Task: estimate the r²SCAN result for Au self-diffusion along the Σ7 (321)[-111] symmetric tilt grain boundary in fcc Au (remark: this method missed its lab check; may depend on the cell's width).
Answer: E_m^SIA along [1-45] for Au 0.38 eV